{"compound": "amorphous InGaZnO4 quenched at 270 K/ps", "system": "Zn atom (bonded to 4 O at 1.93 to 2.16 Å), pristine structure from quench run 1", "method": "r²SCAN with semicore states", "remark": "such values missed their lab check; a learned potential made the glass; the sign means little, as η is near 1", "electric quadrupole interaction constant C_Q(⁶⁷Zn) [MHz]": 33.0}